Computed values

1. SnSi₆Ge₇ in C2, under biaxial strain of -1% in the (100) plane: PET-OMAD-S (machine-learned potential) energy relative to the unstrained cell 1.747 meV/atom, mean in-plane stress, positive in tension -1.269 GPa
2. Na2KS3 in Amm2, +2.25% uniaxial strain along [100]: PET-OMAD-S (machine-learned potential) energy relative to the unstrained cell 1.101 meV/atom, uniaxial stress, positive in tension 0.622 GPa